Calculated properties

HgPtF6 (space group R-3) by r²SCAN => volume 13 Å³/atom